W3Mo (Fm-3m) / MS-B86bl (remark: doubtful) / near-Fermi-level density of states (DOS, window half-width ≈ 0.4 eV): 0.555 states/eV per atom
Pd7SnP2Te2 (I4/mmm, tetragonal), S(P), 25% S doping / r²SCAN / near-Fermi-level density of states (DOS, window half-width ≈ 0.4 eV): 0.412 states/eV per atom